According to r2SCAN meta-GGA, Ni2PuSi2 (I4/mmm) has a crystallographic density Dx of 9.25 g/cc, a formation energy with respect to competing phases of -50 meV/atom, a cohesive energy of 5.12 eV/atom and a DOS at the Fermi level of 0.96 per eV per atom.
According to DFT (PBE), α-Zr (P63/mmc) has a crystallographic density Dx of 6.48 g/cc, a formation energy with respect to competing phases of 0 meV/atom, a cohesive energy of 6.20 eV/atom and a DOS at the Fermi level of 0.97 per eV per atom. As measured, Zr (P63/mmc) has a density of 6506 kg/m³ (hcp) and a cohesive energy of 611 kJ/mol, or 6.33 eV per atom (298 K).
According to DFT (PBE), ZnK2O2 (I4/mmm) has a crystallographic density Dx of 2.77 g/cc and a cohesive energy of 3.14 eV/atom. In experiments on ZnK2O2 (orthorhombic, Ibam), the density is 3.36 g/cm³.
According to DFT (PBE), AuCu3-type Ga3Sc has a crystallographic density Dx of 6.04 g/cc, a formation energy with respect to competing phases of -71 meV/atom, a cohesive energy of 3.49 eV/atom and a DOS at the Fermi level of 0.49 per eV per atom.
According to r²SCAN+rVV10, SbSeBr (Pnma) has a crystallographic density Dx of 5.37 g/cc and a cohesive energy of 2.82 eV/atom. Measurements on it find a density of 5.57 g/cm³ (298 K, X-ray).
According to r²SCAN+rVV10, BaLiSb (P63/mmc) has a crystallographic density Dx of 4.66 g/cc, a formation energy with respect to competing phases of -70 meV/atom and a cohesive energy of 3.36 eV/atom.
According to r2SCAN meta-GGA, LaMnAsSe (Pmmn) has a crystallographic density Dx of 5.71 g/cc and a cohesive energy of 4.63 eV/atom.
According to HSE06 hybrid DFT, NiHo2BaO5 (Immm) has a crystallographic density Dx of 8.32 g/cc and a formation energy with respect to competing phases of 11 meV/atom.
At the DFT (PBEsol) level, SmSbTe (P4/nmm) shows a crystallographic density Dx of 7.90 g/cc and a DOS at the Fermi level of 0.23 per eV per atom.
At the r²SCAN+U level, NiCrO(PO4) (C2/c) shows a crystallographic density Dx of 4.30 g/cc and a formation energy with respect to competing phases of -7 meV/atom.
At the DFT (PBE) level, chalcopyrite CuAlSe2 (I-42d) shows a crystallographic density Dx of 4.64 g/cc, a formation energy with respect to competing phases of -47 meV/atom and a cohesive energy of 3.68 eV/atom. In the lab, CuAlSe2 (I-42d) shows a density of 4.7 g/cm³ (chalcopyrite).
According to DFT (PBE), SrB2Se4 (Cccm) has a crystallographic density Dx of 4.34 g/cc, a formation energy with respect to competing phases of -7 meV/atom and a cohesive energy of 4.21 eV/atom.
According to r2SCAN meta-GGA, RhRuMnP (P4/nmm) has a crystallographic density Dx of 9.23 g/cc, a cohesive energy of 4.98 eV/atom and a DOS at the Fermi level of 0.26 per eV per atom.
At the r²SCAN+U level, CrCs2I3Br (Pmn21) shows a crystallographic density Dx of 3.61 g/cc and a formation energy with respect to competing phases of 32 meV/atom.
At the r2SCAN meta-GGA level, MnLiGe (P21/m) shows a crystallographic density Dx of 4.65 g/cc, a cohesive energy of 3.16 eV/atom and a DOS at the Fermi level of 0.273 per eV per atom.
At the r²SCAN+rVV10 level, Ta4C3O2 (R-3m) shows a crystallographic density Dx of 12.85 g/cc, a cohesive energy of 8.22 eV/atom and a DOS at the Fermi level of 0.02 per eV per atom.
At the r2SCAN meta-GGA level, Ni20Fe3B6 (Fm-3m) shows a crystallographic density Dx of 8.37 g/cc, a formation energy with respect to competing phases of -8 meV/atom, a cohesive energy of 5.21 eV/atom and a DOS at the Fermi level of 0.53 per eV per atom.
At the r²SCAN+U level, MnBa4O5 (Immm) shows a crystallographic density Dx of 6.00 g/cc, a formation energy with respect to competing phases of 38 meV/atom and a DOS at the Fermi level of 0.07 per eV per atom.
At the r²SCAN+rVV10 level, Sn2P2S6 (tin thiohypodiphosphate) (R-3) shows a crystallographic density Dx of 3.39 g/cc, a formation energy with respect to competing phases of 65 meV/atom and a cohesive energy of 3.61 eV/atom. As measured, Sn2P2S6 (monoclinic, first modification) has a density of 3.54 g/cm³.
According to r²SCAN+U, LaCu3Fe4O12 (Im-3) has a crystallographic density Dx of 6.05 g/cc and a formation energy with respect to competing phases of -3 meV/atom.
At the r2SCAN meta-GGA level, Mn2FeRuGe2 (P-4m2) shows a crystallographic density Dx of 7.63 g/cc, a formation energy with respect to competing phases of 47 meV/atom, a cohesive energy of 4.38 eV/atom and a DOS at the Fermi level of 0.38 per eV per atom.
At the r2SCAN meta-GGA level, Mg3YLu2 (P-3m1) shows a crystallographic density Dx of 5.37 g/cc, a formation energy with respect to competing phases of 1 meV/atom, a cohesive energy of 3.05 eV/atom and a DOS at the Fermi level of 1.05 per eV per atom.
According to r2SCAN meta-GGA, Al3Li4H13 (I-43m) has a crystallographic density Dx of 0.85 g/cc, a formation energy with respect to competing phases of 63 meV/atom and a cohesive energy of 2.56 eV/atom.
At the r²SCAN+U level, MnAsO4 (P-1) shows a crystallographic density Dx of 4.24 g/cc and a formation energy with respect to competing phases of 35 meV/atom.